First-principles data

Crystal & Case & Functional & Remark & Result \\
\hline
gaseous CO & name: carbon monoxide & r2SCAN-D4//ωB97X-D3(BJ) & this method's mean absolute error is over its lab check's limit & ionisation energy (vertical) 13.84 eV \\
gaseous ZnMe(vinyl) & name: methyl(vinyl)zinc & r2SCAN-D4//ωB97X-D3(BJ) & not checked against measurements & ionisation energy (vertical) 9.14 eV; adiabatic ionisation potential (AIP) 8.69 eV \\
gaseous InMe3(NCMe) & name: (acetonitrile)trimethylindium & PBE0-D3(BJ)//ωB97X-D3(BJ) & not checked against measurements & ionisation energy (vertical) 7.97 eV; adiabatic ionisation potential (AIP) 7.04 eV; electron affinity (adiabatic) 0.22 eV; E(neutral) − E(anion) at the anion's equilibrium geometry 1.78 eV \\
gaseous SiCl3(NiPr2) & name: trichloro(diisopropylamino)silane & r2SCAN-D4//ωB97X-D3(BJ) & not checked against measurements & ionisation energy (vertical) 8.35 eV; adiabatic ionisation potential (AIP) 7.92 eV; electron affinity (adiabatic) 0.33 eV; E(neutral) − E(anion) at the anion's equilibrium geometry 2.35 eV \\
gaseous RhMe3 & name: trimethylrhodium & ωB97M-V//ωB97X-D3(BJ) & not checked against measurements & ionisation energy (vertical) 8.01 eV; adiabatic ionisation potential (AIP) 7.90 eV; electron affinity (adiabatic) 0.48 eV \\
gaseous Al(allyl) & name: (allyl)aluminium & CCSD(T)//ωB97X-D3(BJ) & not checked against measurements & ionisation energy (vertical) 8.15 eV; adiabatic ionization potential with rearrangement of the cation 7.67 eV \\
gaseous SOF3 & name: trifluorooxosulfur & B2GP-PLYP-D3(BJ)//ωB97X-D3(BJ) & not checked against measurements & ionisation energy (vertical) 11.61 eV; adiabatic ionisation potential (AIP) 8.69 eV; vertical electron affinity (VEA) 2.68 eV; E(neutral) − E(anion) at the anion's equilibrium geometry 5.43 eV \\
gaseous HOF & name: hypofluorous acid & ωB97M-V//ωB97X-D3(BJ) & not checked against measurements & ionisation energy (vertical) 12.87 eV; adiabatic ionisation potential (AIP) 12.52 eV; adiabatic electron affinity (AEA) with the anion as a loose complex of fragments 2.76 eV; vertical detachment energy (VDE) of the anion as a loosely bound fragment complex 4.85 eV \\